a-InZnO (In:Zn = 2:1), O atom (bonded to 3 In and 1 Zn; 2.70 Å from the defect) at an O vacancy holding two H (charge 0; as two H on metals; the missing O was bonded to 4 In; nearest metals In at 1.7 Å, In at 2.4 Å, In at 2.4 Å, In at 2.8 Å and Zn at 3.7 Å) by HSE06 on r²SCAN geometries (remark: such values missed their lab check; a learned potential made the glass; includes a lasting rearrangement of the glass; the sign means little, as η is near 1) -> quadrupole coupling C_Q of ¹⁷O -2.10 MHz
gadolinium-doped Hf0.5Zr0.5O2, antipolar orthorhombic phase (Pbca), 12.5% of cation sites doped, 3.12% of oxygen sites vacant as compensation, in-plane cell vectors of the polar phase's (111) plane scaled by 0% biaxial strain, own orientation of lowest energy, one special quasi-random Hf14Zr14Gd4O62 cell by r²SCAN+rVV10 -> volume per cation site 34.23 Å³, mean in-plane stress (positive if tensile) -0.7 GPa
the reaction Co(iPr-amd)2(g) + 2 SiH3CH3(g) → CoSi2(s) + 2 CH3CH(CH3)NCCH2(g) + 2 CH3CN(g) + 2 C2H4(g) + 7 H2(g), iPr-amd: N,N'-diisopropylacetamidinate by ωB97M-V with measured sublimation enthalpies and rev-vdW-DF2's formation energy of the solid (remark: this method missed its lab check) -> reaction enthalpy at 298 K 6.08 eV
clean Rh(111), ordered monolayer of the phosphonic acid C12H11O3P (R-PO(OH)2 → RPO3H* + ½ H2, R = biphenyl-4-yl), molecular coverage 4.6 nm⁻², 2 per periodic cell by r²SCAN+rVV10 on rev-vdW-DF2 geometries (remark: not checked against measurements) -> reaction energy per molecule (from the uncoated surface and the gas, negative if favourable) -2.41 eV, work function of the uncoated surface 5.25 eV
tantalum nitride (P-6m2), (01-12) facet, WC-type structure, 16.3 Å slab, cut between atomic planes 0.42 Å apart, with N outermost on one side and Ta on the other, reconstructed in a cell of 2.94 × 11.69 Å, on the side cut with N outermost, for the N atom 0.67 Å below the outermost atom by r2SCAN meta-GGA (remark: r2SCAN probably overstates the clean faces' magnetism) -> Bader charge -1.60 e, shortest N-Ta distance 2.092 Å, atomic magnetic moment 0.00 μB
SiH3CH3(ads) → SiH2CH3(ads) + H(ads) on TaSi2(10-12) (Si termination, I precoverage 6.5 nm⁻²), cell cross-section 1.53 nm^2 by RPBE//rev-vdW-DF2 (remark: the surface itself rearranges; an adsorbed state may be short-lived; the barrier may be far too high, as the path may not begin at the reactant's lowest pose; the layer rearranges into a higher form than its reference, and a lower one may exist; the search may have missed a lower arrangement of the layer; the barrier may be far too high, as the top wasn't joined to the reactant; getting through the layer probably has a higher barrier; no saddle, as the path falls straight to the products; the reactant is unbound in this method, so this means little) -> energy of the proposed path's top above the adsorbed reactant 2.08 eV
clean Al(111), gain peak (mostly the antisymmetric deformation of CH3 bonded to N) in the infrared difference spectrum (after less before, reacting groups only, field normal to the surface, 20 cm-1 line width) of the step SiMe3* → SiMe2* + Me* (earlier: SiMe3(NMe2) dissociates at its bond to NMe2), supercell cross-section 1.1 nm² by r²SCAN+rVV10 (remark: such values missed their lab check in r2SCAN+rVV10; the product may have lower forms) -> harmonic wavenumber 1484 cm-1
wurtzite gallium nitride, sulfur–calcium defect pair (S(N)–Ca(Ga)), charge +1, spin 1/2, about Cs symmetry, nucleus: N with 3 Ga at 1.95 to 2.02 Å and 1 Ca at 2.22 Å, with the most spin by HSE06 hybrid DFT -> isotropic ¹⁴N hyperfine coupling a 29.4 MHz, axial ¹⁴N hyperfine coupling b (A∥ = a + 2b) 36.1 MHz, quadrupole coupling eQVzz/h of ¹⁴N 3.82 MHz, field-gradient asymmetry η 0.06, net spin on the atom (in its Voronoi cell) 0.764 electrons, net s spin on the atom (in its PAW sphere) 0.020 electrons
germanium telluride (R3m), polar rhombohedral structure, in uniaxial strain normal to (10-10), lateral lattice held by r2SCAN meta-GGA -> in-plane normal stress (along [-12-10], at the highest stress, positive in tension) 0.99 GPa, in-plane normal stress (perpendicular to [-12-10] in the plane, at the highest stress, positive in tension) 0.50 GPa, shortest Ge-Te distance (among the unstrained crystal's neighbours, at the highest stress) 2.81 Å, longest Ge-Te distance (among the unstrained crystal's neighbours, at the highest stress) 3.37 Å
baddeleyite-type hafnium oxide, hydrogen–zirconium defect pair (H(i)–Zr(Hf)), charge 0, spin 1/2, about C1 symmetry, nucleus: Hf with 7 O at 2.06 to 2.25 Å, 3.23 Å from the atom with the most spin by PBEsol on HSE06 geometries (remark: hardly checked against measurements for such a metal; this charge is never the stable one; the isotropic part lacks core polarization) -> isotropic ¹⁷⁷Hf hyperfine coupling a -7.44 MHz, axial ¹⁷⁷Hf hyperfine coupling b (A∥ = a + 2b) 3.60 MHz
A-type lanthanum oxide, vacancy–nitrogen defect pair (Vac(O)–N(O)), charge 0, spin 1/2, on the O site with 6 La at a mean 2.73 Å and the O site with 4 La at a mean 2.39 Å, about Cs symmetry, nucleus: La with 6 O at 2.30 to 2.73 Å, with the most spin by HSE06 hybrid DFT (remark: the isotropic part lacks core polarization) -> isotropic ¹³⁹La hyperfine coupling a 140 MHz, axial ¹³⁹La hyperfine coupling b (A∥ = a + 2b) 23.5 MHz
half a monolayer of O in threefold-hollow sites on Mo(110), 2×1, band of the in-plane vibration of H bonded to three Mo (mixed with the up-and-down vibration of H bonded to three Mo; the higher in wavenumber of 2 such; one mode per cell) at the reacting site after the step H2O → OH* + H* (H2O dissociates at a bond to H), supercell cross-section 1.1 nm² by DFT (PBEsol) (remark: not checked against measurements; the product may have lower forms) -> infrared intensity (per cell, field normal to the surface) 0.6 km/mol